Computed values

Task: estimate the LC-ωPBE-D3(BJ)/SMD//B3LYP-D4 with no outer waters result for the aqueous conversion of [WO2(C6H5O3)(OH)2]⁻ (distorted octahedral, singlet, ligand bound by 1 carbonyl O and 1 phenolic O) to [WO3(C6H5O3)]⁻ (trigonal bipyramidal, singlet, ligand bound by 1 carbonyl O and 1 phenolic O) (balanced by liquid water; ligand, in any protonation state: maltolate) (remark: not checked against measurements).
Answer: standard Gibbs energy change at 25 °C 5.1 kJ/mol

Task: estimate the r2SCAN-D4/SMD//B3LYP-D4 with no outer waters result for the aqueous conversion of [Hg(C5H7O2)(H2O)3]⁺ (roughly seesaw, singlet, ligand bound by 1 C) to [Hg(C5H7O2)(H2O)2]⁺ (T-shaped, singlet, ligand bound by 1 C) (balanced by liquid water; ligand, in any protonation state: acetylacetonate) (remark: not checked against measurements).
Answer: standard Gibbs energy change at 25 °C 2.3 kJ/mol

Q: What does PBE0-D3(BJ)/SMD//B3LYP-D4 with no outer waters give for the aqueous conversion of [Ti(H3SiO4)2(OH)3(H2O)]⁻ (octahedral, singlet, ligand bound by 2 O, protonated at O ×6) to [Ti(H3SiO4)2(OH)3]⁻ (trigonal bipyramidal, singlet, ligand bound by 2 O, protonated at O ×6) (balanced by liquid water; ligand, in any protonation state: silicate) (remark: not checked against measurements)?
A: The standard Gibbs energy change at 25 °C is -12.1 kJ/mol.

Task: estimate the ωB97M-V/SMD//B3LYP-D4 with 12 explicit outer waters and a learned potential's vibrations result for the aqueous conversion of [Ba(C3H3O4)(H2O)8]⁺ (tricapped trigonal prismatic, singlet, ligand bound by 1 carboxyl O, protonated at carboxyl O) to [Ba(C3H3O4)(H2O)6]⁺ (dodecahedral, singlet, ligand bound by 2 carboxyl O, protonated at carboxyl O) (balanced by liquid water; ligand, in any protonation state: malonate) (remark: not checked against measurements; unsure by about 10 kJ/mol).
Answer: standard Gibbs energy change at 25 °C 8.0 kJ/mol

Task: estimate the PBE0-D3(BJ)/SMD//B3LYP-D4 with no outer waters result for the aqueous conversion of [Sn(CH2N5)(CH3N5)(OH)] (distorted trigonal pyramidal, singlet, ligand bound by 2 ring N, protonated at ring N) to [Sn(CH2N5)(CH3N5)(OH)(H2O)] (seesaw, singlet, ligand bound by 2 ring N, protonated at ring N) (balanced by liquid water; ligand, in any protonation state: 5-aminotetrazolate) (remark: not checked against measurements).
Answer: standard Gibbs energy change at 25 °C 30.3 kJ/mol

Task: estimate the PBE0-D3(BJ)/SMD//B3LYP-D4 with no outer waters result for the aqueous conversion of [WO(C6H4O2)(C6H5O2)2] (distorted octahedral, singlet, ligand bound by 4 phenolic O and 1 phenolic OH, protonated at coordinated phenolic O and phenolic O) to [WO(C6H5O2)3(OH)] (octahedral, singlet, ligand bound by 3 phenolic O and 1 phenolic OH, protonated at coordinated phenolic O and phenolic O ×2) (balanced by liquid water; ligand, in any protonation state: catecholate) (remark: not checked against measurements).
Answer: standard Gibbs energy change at 25 °C 22.4 kJ/mol

Task: estimate the ωB97M-V/SMD//B3LYP-D4 with no outer waters result for the aqueous conversion of [Pt(C2H4NO2)(OH)(H2O)] (square planar, singlet, ligand bound by 1 amine N and 1 carboxyl O) to [Pt(C2H4NO2)(OH)(H2O)2] (square planar, singlet, ligand bound by 1 amine N) (balanced by liquid water; ligand, in any protonation state: glycinate) (remark: not checked against measurements).
Answer: standard Gibbs energy change at 25 °C 37.6 kJ/mol

Q: What does ωB97M-V/SMD//B3LYP-D4 with no outer waters give for the aqueous conversion of [Ce(NO3)(OH)(H2O)6]²⁺ (distorted capped square antiprismatic, singlet, ligand bound by 2 O) to [Ce(NO3)(OH)(H2O)5]²⁺ (square antiprismatic, singlet, ligand bound by 2 O) (balanced by liquid water; ligand, in any protonation state: nitrate) (remark: not checked against measurements)?
A: The standard Gibbs energy change at 25 °C is 10.7 kJ/mol.

Q: What does PBE0-D3(BJ)/SMD//B3LYP-D4 with no outer waters give for the aqueous conversion of [ReO3(C2H4O2)(OH)] (distorted trigonal bipyramidal, singlet, ligand bound by 1 carboxyl O, protonated at carboxyl O) to [ReO3(C2H3O2)(H2O)] (octahedral, singlet, ligand bound by 2 carboxyl O) (balanced by liquid water; ligand, in any protonation state: acetate) (remark: not checked against measurements)?
A: The standard Gibbs energy change at 25 °C is 5.9 kJ/mol.

Q: What does PBE0-D3(BJ)/SMD//B3LYP-D4 with no outer waters give for the aqueous conversion of [Bi(C2H3N3)2(H2O)6]³⁺ (square antiprismatic, singlet, ligand bound by 2 ring N, protonated at ring N ×2) to [Bi(C2H3N3)2(H2O)7]³⁺ (capped square antiprismatic, singlet, ligand bound by 2 ring N, protonated at ring N ×2) (balanced by liquid water; ligand, in any protonation state: 1,2,4-triazole) (remark: not checked against measurements)?
A: The standard Gibbs energy change at 25 °C is 11.5 kJ/mol.

Task: estimate the PBE0-D3(BJ)/SMD//B3LYP-D4 with no outer waters result for the aqueous conversion of [Zr(C5H8NO2)(OH)3(H2O)] (distorted octahedral, singlet, ligand bound by 1 amine N and 1 carboxyl O) to [Zr(C5H9NO2)(OH)4(H2O)] (octahedral, singlet, ligand bound by 1 carboxyl O, protonated at amine N) (balanced by liquid water; ligand, in any protonation state: L-prolinate) (remark: not checked against measurements).
Answer: standard Gibbs energy change at 25 °C 18.4 kJ/mol

Q: What does LC-ωPBE-D3(BJ)/SMD//B3LYP-D4 with no outer waters give for the aqueous conversion of [Ag(C2H8N2)(OH)] (distorted T-shaped, singlet, ligand bound by 2 amine N) to [Ag(C2H8N2)(OH)] (linear, singlet, ligand bound by 1 amine N) (ligand, in any protonation state: ethylenediamine) (remark: not checked against measurements)?
A: The standard Gibbs energy change at 25 °C is -3.3 kJ/mol.

Q: What does LC-ωPBE-D3(BJ)/SMD//B3LYP-D4 with no outer waters give for the aqueous conversion of [Ca(C2H3O2)(OH)(H2O)4] (distorted capped octahedral, singlet, ligand bound by 2 carboxyl O) to [Ca(C2H3O2)(OH)(H2O)3] (octahedral, singlet, ligand bound by 2 carboxyl O) (balanced by liquid water; ligand, in any protonation state: acetate) (remark: not checked against measurements)?
A: The standard Gibbs energy change at 25 °C is -7.2 kJ/mol.

Task: estimate the r2SCAN-D4/SMD//B3LYP-D4 with no outer waters result for the aqueous conversion of [Zr(C4H3O6)(OH)2(H2O)2]⁻ (distorted pentagonal bipyramidal, singlet, ligand bound by 1 alcohol O, 1 alcohol OH and 1 carboxyl O, protonated at coordinated alcohol O) to [Zr(C4H4O6)(OH)3(H2O)2]⁻ (octahedral, singlet, ligand bound by 1 carboxyl O, protonated at alcohol O ×2) (balanced by liquid water; ligand, in any protonation state: L-tartrate) (remark: not checked against measurements).
Answer: standard Gibbs energy change at 25 °C -1.0 kJ/mol

Task: estimate the ωB97M-V/SMD//B3LYP-D4 with no outer waters result for the aqueous conversion of [Ge(C2H4O2)(OH)4]²⁻ (octahedral, singlet, ligand bound by 2 alcohol O) to [Ge(C2H5O2)(OH)5]²⁻ (octahedral, singlet, ligand bound by 1 alcohol O, protonated at alcohol O) (balanced by liquid water; ligand, in any protonation state: ethylene glycol) (remark: not checked against measurements).
Answer: standard Gibbs energy change at 25 °C 25.6 kJ/mol

Task: estimate the PBE0-D3(BJ)/SMD//B3LYP-D4 with no outer waters result for the aqueous conversion of [Ru(NO3)(OH)3(H2O)2] (octahedral, triplet, ligand bound by 1 O) to [Ru(NO3)(OH)3(H2O)] (trigonal bipyramidal, singlet, ligand bound by 1 O) (balanced by liquid water; ligand, in any protonation state: nitrate) (remark: not checked against measurements).
Answer: standard Gibbs energy change at 25 °C -5.5 kJ/mol

Q: What does PBE0-D3(BJ)/SMD//B3LYP-D4 with no outer waters give for the aqueous conversion of [Ta(C2H4O2)(OH)4]⁻ (distorted octahedral, singlet, ligand bound by 2 alcohol O) to [Ta(C2H5O2)(OH)5]⁻ (octahedral, singlet, ligand bound by 1 alcohol O, protonated at alcohol O) (balanced by liquid water; ligand, in any protonation state: ethylene glycol) (remark: not checked against measurements)?
A: The standard Gibbs energy change at 25 °C is 15.5 kJ/mol.

Q: What does ωB97M-V/SMD//B3LYP-D4 with 12 explicit outer waters and a learned potential's vibrations give for the aqueous conversion of [Ge(C9H6NO)(OH)3] (trigonal bipyramidal, singlet, ligand bound by 1 phenolic O and 1 ring N) to [Ge(C9H6NO)(OH)3(H2O)] (octahedral, singlet, ligand bound by 1 phenolic O and 1 ring N) (balanced by liquid water; ligand, in any protonation state: 8-hydroxyquinolinate) (remark: not checked against measurements; unsure by about 10 kJ/mol)?
A: The standard Gibbs energy change at 25 °C is 9.0 kJ/mol.

Q: What does ωB97M-V/SMD//B3LYP-D4 with no outer waters give for the aqueous conversion of [HfCl3(H2O)4]⁺ (pentagonal bipyramidal, singlet) to [HfCl3(H2O)3]⁺ (octahedral, singlet) (balanced by liquid water) (remark: not checked against measurements)?
A: The standard Gibbs energy change at 25 °C is 7.6 kJ/mol.

Task: estimate the r2SCAN-D4/SMD//B3LYP-D4 with no outer waters result for the aqueous conversion of [Y(C6H4O2)2(H2O)4]⁻ (square antiprismatic, singlet, ligand bound by 4 phenolic O) to [Y(C6H4O2)2(H2O)5]⁻ (dodecahedral, singlet, ligand bound by 3 phenolic O) (balanced by liquid water; ligand, in any protonation state: catecholate) (remark: not checked against measurements).
Answer: standard Gibbs energy change at 25 °C 10.0 kJ/mol

Q: What does PBE0-D3(BJ)/SMD//B3LYP-D4 with no outer waters give for the aqueous conversion of [Bi(C4H5O6)(H2O)7]²⁺ (square antiprismatic, singlet, ligand bound by 1 carboxyl O, protonated at alcohol O ×2 and carboxyl O) to [Bi(C4H5O6)(H2O)6]²⁺ (pentagonal bipyramidal, singlet, ligand bound by 1 carboxyl O, protonated at alcohol O ×2 and carboxyl O) (balanced by liquid water; ligand, in any protonation state: L-tartrate) (remark: not checked against measurements)?
A: The standard Gibbs energy change at 25 °C is 17.5 kJ/mol.

Q: What does r2SCAN-D4/SMD//B3LYP-D4 with no outer waters give for the aqueous conversion of [Fe(C2H8N2)(OH)(H2O)3]⁺ (distorted octahedral, quintet, ligand bound by 2 amine N) to [Fe(C2H8N2)(OH)(H2O)2]⁺ (trigonal bipyramidal, quintet, ligand bound by 2 amine N) (balanced by liquid water; ligand, in any protonation state: ethylenediamine) (remark: not checked against measurements)?
A: The standard Gibbs energy change at 25 °C is -4.8 kJ/mol.

Task: estimate the ωB97M-V/SMD//B3LYP-D4 with no outer waters result for the aqueous conversion of [Y(C2O4)2(H2O)4]⁻ (dodecahedral, singlet, ligand bound by 4 carboxyl O) to [Y(C2O4)2(H2O)5]⁻ (capped square antiprismatic, singlet, ligand bound by 4 carboxyl O) (balanced by liquid water; ligand, in any protonation state: oxalate) (remark: not checked against measurements).
Answer: standard Gibbs energy change at 25 °C 19.3 kJ/mol

Q: What does ωB97M-V/SMD//B3LYP-D4 with 12 explicit outer waters and a learned potential's vibrations give for the aqueous conversion of [TiCl(OH)4(H2O)]²⁻ (octahedral, doublet) to [TiCl(OH)4]²⁻ (trigonal bipyramidal, doublet) (liquid water as the balancing species) (remark: not checked against measurements; unsure by about 10 kJ/mol)?
A: The standard Gibbs energy change at 25 °C is 12.0 kJ/mol.